Calculated properties

| Formula | Space group | Case | Functional | Remark | Result |
|---|---|---|---|---|---|
| CaRuGa2 | P4/mmm, no. 123 | - | SOGGA11 | - | mean atomic volume 18.8 Å3/atom |
| Zr3CoPtNiAl3 | P-6, no. 174 | - | GGA-PBEsol | - | formation energy -0.79 eV/atom |
| copper aluminum ditelluride (CuAlTe2) | Pm, no. 6 | under an applied pressure of 2 GPa | HSE06+D3 | doubtful; without LO-TO splitting | highest optical phonon frequency at Γ 363 cm⁻¹ |
| CaLaAsS | R3m, no. 160 | - | GGA-PBEsol | - | mean atomic volume 25.9 Å3/atom |